DFT results

Q: What does LAK on r²SCAN geometries give for an In atom (bonded to 5 O; to 6 O without the defect; 2.54 Å from the defect) at an O vacancy (charge +2; the missing O was bonded to 1 In, 1 Ga and 1 Zn; nearest metals Zn at 2.1 Å, In at 2.5 Å, Ga at 3.0 Å, Ga at 3.1 Å and Ga at 3.5 Å) in amorphous InGaZnO4 (cooled at 270 K/ps) (remark: such values missed their lab check, which had only other elements; a learned potential made the glass)?
A: The ¹¹⁵In quadrupolar coupling constant C_Q is 295 MHz.